Calculations on HfCl4 adsorbed on a full inhibitor layer of butanoic acid (bound by nPrCOOH → C4H7O* + O* + ½ H2; 4.0 per nm²) on clean tungsten (110) surface (1.48 nm² supercell) with transition-state theory on r²SCAN+rVV10 (remark: not checked against measurements; with estimated vibrations) yield a log10 of the pre-exponential for desorption of the adsorbed molecule without reaction, in s⁻¹, at 250 °C of 18.3.
Calculations on Hf(NO3)4 adsorbed on a full inhibitor layer of aniline (bound by aniline → C6H6N* + ½ H2; 5.4 per nm²), less one molecule per cell, on clean copper (111) surface (1.48 nm² supercell) with r²SCAN+rVV10 yield a Δz of the precursor's Hf from the undisturbed layer's top heavy atom, positive above it of 3.2 angstrom.
Calculations on the reaction O-H* + HfCl4 → O-HfCl3* + HCl at a full inhibitor layer of (dimethylamino)trimethylsilane (bound by SiMe3(NMe2) + H* → SiC3H9* + C2H7N; 3.1 per nm²), less one molecule per cell, on hydroxylated (-111) surface of monoclinic HfO2 with terminal and bridging OH coverages of 2.3 and 2.3 nm⁻², respectively (1.31 nm² supercell, gas pressure 10 Pa) with transition-state theory on r²SCAN+rVV10 (remark: not checked against measurements; from a constrained structure, not a true saddle; the reference layer relaxed to a lower form; with estimated vibrations) yield an Arrhenius E_a of the reaction from the adsorbed state at 250 °C of 1.40 eV, a log10 of the pre-exponential factor for the reaction from the adsorbed state in s⁻¹ at 250 °C of 13.7, a log10 of the rate constant from the adsorbed state in s⁻¹ at 250 °C of 0.2 and a log10 of the reaction probability at 250 °C of 0.0.
Calculations on the reaction O-H* + MoOCl4 → O-MoOCl3* + HCl on amorphous InGaZnO4 with 6.9 OH/nm² (1.16 nm² supercell, gas pressure 10 Pa) with transition-state theory on r²SCAN+rVV10 (remark: this method missed its lab check on sticking probabilities; a higher saddle may lie on the way; an unconfirmed saddle; from a constrained structure, not a true saddle; one patch of a glass that a learned potential made; the slab has a lower form; with estimated vibrations) yield a log10 of the reaction probability at 250 °C of 0.0.
With transition-state theory on ωB97M-V//r²SCAN+rVV10, we obtain for the reaction Ru(dmbd)(CO)3 → Ru(dmbd)(CO)2* + CO (Ru(dmbd)(CO)3 = tricarbonyl(2,3-dimethylbutadiene)ruthenium) on amorphous Si2N2O surface terminated with 1.7 NH2, 3.4 OH and 3.4 NH groups per nm² (1.18 nm² supercell, gas pressure 10 Pa) (remark: r2SCAN+rVV10 missed its lab check on sticking probabilities; its edge-sharing tetrahedra may be unusually reactive; one patch of a glass that a learned potential made; the slab has a lower form) an Arrhenius E_a of the reaction from the adsorbed state at 250 °C of 1.74 eV, a log10 of the rate constant from the adsorbed state in s⁻¹ at 250 °C of -3.5, a log10(k_rev/s⁻¹) at 250 °C of 7.8 and a log10 of the reaction probability at 250 °C of -14.7.
Calculations on the reaction Ru(acac)3 → C15H20O6Ru* + H* (by C-H scission; Ru(acac)3 = tris(acetylacetonato)ruthenium) at a full inhibitor layer of acetic acid (bound by AcOH → C2H3O2* + ½ H2; 7.6 per nm²) on clean ruthenium (0001) surface (1.57 nm² supercell, gas pressure 10 Pa) with transition-state theory on r²SCAN+rVV10 (remark: not checked against measurements; a higher saddle may lie on the way; a product has no bond to the surface, and might desorb; assumes that the H is carried off; the inhibitors move aside, over an unknown barrier; with estimated vibrations) yield a log10 of the net rate per site in s⁻¹ at 150 °C, ignoring competing reactions of -31.2, a log10 of the net rate per site in s⁻¹ at 250 °C, ignoring competing reactions of -26.5 and a log10 of the net rate per site in s⁻¹ at 350 °C, ignoring competing reactions of -23.3.
With rev-vdW-DF2//r²SCAN+rVV10, we obtain for the reaction Mo(CO)6 → Mo(CO)5* + CO* at a full inhibitor layer of 1,3-dimethylimidazol-2-ylidene (bound by IMe → C5H7N2* + ½ H2; 3.4 per nm²) on bare TiN(100) (1.78 nm² cell) (remark: not checked against measurements; an unconfirmed saddle; its electronic state is in doubt; the adsorbed precursor is ionized, so this holds only at about one per cell) a surface reaction barrier starting from the adsorbed state of 0.71 eV.
With rev-vdW-DF2//r²SCAN+rVV10, we obtain for the reaction O-H* + MoCl5 → O-MoCl4* + HCl at a full inhibitor layer of phenol (bound by phenol + OH* → C6H5O* + H2O; 4.1 per nm²), less one molecule per cell, on amorphous SiO2 with 4.1 OH/nm² (1.45 nm² supercell) (remark: not checked against measurements; one patch of a glass that a learned potential made; the slab has a lower form) a ΔE‡ relative to the separated reactants of 1.77 eV, a surface reaction barrier starting from the adsorbed state of 2.39 eV, a transition-state destabilization by the inhibitor (positive if raised), inhibited minus uninhibited surface at their respective best sites of 2.08 eV, a reaction energy before product desorption, relative to the separated reactants of 1.50 eV and an overall energy change of reaction from isolated reactants to isolated products of 1.21 eV.
With optB88-vdW//r²SCAN+rVV10, we obtain for the reaction Hf(MeCp)2Me2 → Hf(MeCp)Me2* + MeCp* (Hf(MeCp)2Me2 = dimethylbis(methylcyclopentadienyl)hafnium) on bare Co(0001) (1.47 nm² cell) (remark: r2SCAN+rVV10 missed its lab check on barriers; from a constrained structure, not a true saddle) a surface reaction barrier starting from the adsorbed state of 1.05 eV and a ΔE‡ relative to the separated reactants of 0.02 eV.
With HSE06-D3(BJ)//r²SCAN+rVV10, we obtain for MoO2Cl2 adsorbed on a full inhibitor layer of butanethiol (bound by BuSH + OH* → C4H9S* + H2O; 5.7 per nm²), less one molecule per cell, on wurtzite CoO(0001) with 5.7 bridging OH per nm² (a model of cobalt's native oxide) (1.40 nm² cell) (remark: not checked against measurements; it binds more strongly between the inhibitors) an adsorption energy of the intact molecule, negative when bound of -0.44 eV.
Calculations on the reaction MoO2Br2 → MoOBr2* + O* on bare cubic TaN(100), distorted (1.54 nm² cell, gas at 10 Pa) with transition-state theory on rev-vdW-DF2//r²SCAN+rVV10 (remark: this method missed its lab check on sticking probabilities; a higher saddle may lie on the way; its electronic state is in doubt; other bonds change too; the ideal slab's distortion is peculiar to this cell; the saddle may be that of another motion; with estimated vibrations) yield a log10 of the rate constant from the adsorbed state in s⁻¹ at 250 °C of 1.6.
With transition-state theory on rev-vdW-DF2//r²SCAN+rVV10, we obtain for the reaction O-[C5H10F3Si]* + MoCl5 → O-MoCl4* + [C5H10F3Si]Cl at a full inhibitor layer of (dimethylamino)dimethyl(3,3,3-trifluoropropyl)silane (bound by SiMe2(C2H4CF3)(NMe2) + H* → SiC5H10F3* + C2H7N; 1.8 per nm²) on amorphous Al2O3 with 7.2 OH/nm² (1.11 nm² supercell, gas pressure 10 Pa) (remark: not checked against measurements; a higher saddle may lie on the way; an unconfirmed saddle; one patch of a glass that a learned potential made; other bonds change too; the slab has a lower form; with estimated vibrations) a log10 of the rate constant from the adsorbed state in s⁻¹ at 400 °C of 4.9.